Computed values

* orthorhombic ZnTeO4 (space group Pbcn): r²SCAN+rVV10 net magnetic moment μ 0.00 μB/atom
* MnCoOsAl (space group F-43m): r2SCAN shear modulus G 117 GPa, elastic modulus 294 GPa
* KVN2 (space group R3): r2SCAN net magnetic moment μ 0.00 μB/atom
* tetragonal ThLiNH2 (space group P4/mmm), (001) slab: r2SCAN surface energy 0.59 J/m^2